formula, symmetry, method, remark, ΔH_f [eV per atom]
HgGeS, "P3m1, trigonal", LDA, doubtful: it relaxed to a cell whose proportions differ from the given one's by over 8%, -0.15
HgGa4P4Se, R3m, PBEsol, -, -0.35
Mg2Zn2STe3, "Pm, monoclinic", r2SCAN, -, -0.83
MgTiZn, P4/nmm, HSE06, -, -0.08
FeAu2Cu, "P4/mmm, tetragonal", r2SCAN, -, 0.03
PbTiAlSnO6, Pm, BLYP, -, -2.23
Nb2W3Ta4, "P-3m1, trigonal", r²SCAN+SOC, -, -0.05
Na2InScS4, P-3m1, vdW-DF-cx, -, -1.58